- ReMo$_{2}$S$_{5}$Te (space group Cm, #8): rev-vdW-DF2 (remark: doubtful: the cell and its end members may not have kept one structure) energy of mixing from Mo3S5Te and Re3S5Te in the Cm structure 4.232 meV/atom